a-SiO2, 1.4 free OH per square nanometre, ligand transfer O* + COCl2 → O-COCl* + Cl*, which hands Cl to a top Si atom (originally bonded to 4 O), simulation cell with a 1.45 nm² cross-section parallel to the surface | ωB97M-V//r2SCAN+rVV10 with a CCSD(T) cluster correction (remark: not checked against measurements; one patch of a glass that a learned potential made; the site is in a strained three-membered ring; the surface is metastable, as it has a lower form) | adsorption energy before reaction (negative if bound) -0.58 eV | energy of the product relative to the separated reactants -1.44 eV